DFT results

Within PBE+D3(BJ), monoclinic VSnS4 (P2/m) (under biaxial strain of +0.75% in the (100) plane) (remark: not the ground state) is found to have a volume of 20 Å³ per atom.
trigonal HgZnTe2 (P3m1) (uniaxial [0001] strain of +0.5%) was studied in PBEsol, where its volume equals 31 Å³ per atom.
1T-PtSe2 (P-3m1) (under 2 GPa pressure) was studied in PBE+D3(BJ), where its lattice constant a equals 3.759 Å, its lattice constant c equals 4.704 Å, its density equals 10.19 g/cm³, its mean distance to the nearest neighbour equals 2.518 Å, its shortest distance from Pt to its first shell of neighbours equals 2.518 Å and its longest distance from Pt to its first shell of neighbours equals 2.518 Å. In experiments on PtSe2 (P-3m1) at ambient pressure, the density is 9.53 g/cm³. In experiments on PtSe2 (trigonal, C6, P-3m1) at ambient pressure, a = 3.724, c = 5.062 Å.
monoclinic Li2FeO3 (C2/m) (under biaxial strain of +2% in the (001) plane) was studied in PBEsol, where its density of states within about 0.4 eV of the Fermi level equals 0.414 states/eV per atom, its largest spin moment on one atom equals 1.685 μB, its energy relative to the unstrained cell equals 5.493 meV/atom and its mean in-plane stress, positive in tension equals 5.819 GPa.
orthorhombic perovskite RbNbO3 (under biaxial strain of -1.5% in the (001) plane) was studied in PET-OMat-S (machine-learned potential), where its energy relative to the unstrained cell equals 5.255 meV/atom and its mean in-plane stress, positive in tension equals -3.896 GPa.
orthorhombic Ga2AlAs3 (Imm2) (uniaxial [010] strain of +1%) was studied in PBEsol, where its energy relative to the unstrained cell equals 0.690 meV/atom and its uniaxial stress, positive in tension equals 1.028 GPa.
Within revPBE, cubic W (Fm-3m) is found to have a density of states within about 0.2 eV of the Fermi level of 1.298 states/eV per atom and a mean Fermi velocity of 4.641 10⁵ m/s.
Within rSCAN, tetragonal SnBi2S2Te2 (I-4m2) (remark: doubtful: it includes the strain energy of another functional's geometry) is found to have a formation energy of -0.2 eV per atom.